Computed values

formula	space group	case	theory	remark	result
LaZrRh	P4/nmm	-	DFT (r2SCAN)	-	reflectivity for light of wavelength 450 nm 51 %; reflectivity for light of wavelength 550 nm 47 %; reflectivity for light of wavelength 633 nm 50 %; reflectivity for light of wavelength 650 nm 51 %
TiNi9Sb2	P4/mmm	-	DFT (r2SCAN)	-	Bader partial charge averaged over Ti sites 1.46 e; Bader partial charge averaged over Ni sites -0.23 e; Bader partial charge averaged over Sb sites 0.30 e
Cs2LiAsO4	Cmc21	-	hybrid DFT (HSE06)	-	theoretical min. direct gap 5.82 eV; theoretical band gap including spin-orbit coupling 5.82 eV
Y2BiO5	P21/c	-	DFT (r2SCAN)	-	number of 4d electrons per yttrium atom in filled states 1.1; centre of gravity of the occupied Y 4d states with respect to the Fermi energy -2.99 eV; number of 6s electrons per bismuth atom in filled states 1.4; centre of gravity of the occupied Bi 6s states with respect to the Fermi energy -8.83 eV; number of 6p electrons per bismuth atom in filled states 1.3; centre of gravity of the occupied Bi 6p states with respect to the Fermi energy -4.36 eV
KMg4Bi3	P4/mmm	-	r2SCAN+rVV10 shifted to the HSE06 gap	-	ordinary refractive index at 589 nm 4.12; n_c(589 nm) 4.73
La3IrPd	P-1	-	DFT (r2SCAN)	-	ω_p 2.31 eV; root-mean-square Fermi velocity 2.56 ×10⁵ m/s; figure of merit ρ_0λ 25.6 ×10⁻¹⁶ Ω m²; lowest plasma frequency ω_p 2.03 eV; largest intraband plasma frequency 2.57 eV; electrical resistivity times electron mean free path (ρ·λ) for transport along the best axis 20.8 ×10⁻¹⁶ Ω m²
SrSn2P2	R-3m	-	r2SCAN+rVV10	-	number of 5s electrons per tin atom in filled states 1.6; centre of gravity of the occupied Sn 5s states with respect to the Fermi energy -7.37 eV; number of 5p electrons per tin atom in filled states 2.2; number of 3p electrons per phosphorus atom in filled states 4.1; centre of gravity of the occupied P 3p states with respect to the Fermi energy -3.63 eV
Cs2CuH5	I4mm	-	DFT (r2SCAN)	-	d_NN(Cu–H) 1.51 Å; d_NN(Cs–H) 3.12 Å
RbNaAgF6	C2	-	DFT (r2SCAN)	-	m*_h (10° off [10−1]) 26 m₀
Ba5Ru2O9(O2)	C2/c	99Ru Mössbauer spectrum	DFT (r2SCAN)	-	ruthenium isomer shift referenced to metallic ruthenium 0.06 mm/s; nuclear quadrupole coupling constant of ruthenium -0.11 mm/s; principal EFG component V_zz at the Ru site -1.43 ×10²¹ V/m²
Na2LaNdSe4	P2/m	-	r2SCAN+rVV10	4f levels left out	theoretical min. direct gap 2.27 eV
LaBiO3	P2_1/m	-	r2SCAN + spin-orbit coupling	-	valence-band spin splitting Δ_v 0.00 meV; spin-splitting parameter α of the valence band 0.00 eV Å; conduction-band spin splitting 0.00 meV; spin-splitting strength α in the conduction band 0.00 eV Å